Bi2O4Se2 (space group #4) by r2SCAN+rVV10 => magnetic moment per atom 0.0 μB per atom
AsTeF (space group P4/nmm) by r2SCAN+rVV10 => magnetic moment per atom 0.0 μB per atom
VSnO3F (space group #31) by r2SCAN+rVV10 (remark: the magnetic order is undecided) => magnetic moment per atom 0.3 μB per atom
AlInO3 (space group #12) by r2SCAN+rVV10 => magnetic moment per atom 0.0 μB per atom